First-principles data

[r²SCAN] InGaZnO4 (R3m, #160), -3% biaxial strain in the (11-20) plane: E_strain = 16.53 meV per atom, mean in-plane normal stress in the tension-positive convention = -7.245 GPa